1. AlInP2 (P-4m2, tetragonal), B_i defect: r²SCAN with HSE06 band edges (remark: a lower state may be missing; such peaks were too low in GaN) emission maximum assuming radiative hole capture by a center of charge 0 1.12 eV
2. BN (F-43m), Br on N's site: r²SCAN with HSE06 band edges (remark: an unsure finite-size correction; such peaks were too low in GaN) emission maximum assuming radiative hole capture by a center of charge +1 3.32 eV
3. Al7BN8 (Cm, monoclinic), Si_i defect, chemically ordered alloy: r²SCAN with HSE06 band edges (remark: a lower state may be missing; the guest may have taken a host atom's site; an unsure finite-size correction; such peaks were too low in GaN) peak photon energy emitted if electron capture by the +4 charge state is radiative 1.62 eV
4. Al3InAs4 (P-43m, cubic), Ta_i defect, chemically ordered alloy: r²SCAN with HSE06 band edges (remark: a lower state may be missing; such peaks were too low in GaN) emission maximum assuming radiative hole capture by a center of charge +1 0.92 eV